DFT-PBEsol predicts that a lead-for-bismuth substitution in tetragonal Ba2Au7Bi (space group P-4m2, #115) (1-in-4 replacement) has an energy of substitution of 0.17 eV.
DFT-r2SCAN gives Bi substituting for Ge in Nb4AlGeC2 (space group P-6m2) (11.1% Bi) a lattice constant a of 3.180 Å, a c of 13.32 Å, an average distance from the impurity site to the 6 nearest atoms of 2.817 Å and a volume change per atom of 0.914 %.
SevenNet-0 (machine-learned potential) predicts that Ca2Pd5PtAl4 (space group Cmmm) has a B0 of 110 GPa.
DFT-r2SCAN gives tantalum on a lattice site in fcc Ti (1-in-27 replacement) a lattice constant a of 4.116 Å, an average distance from the impurity site to the 12 nearest atoms of 2.916 Å and a volume change per atom of 0.192 %.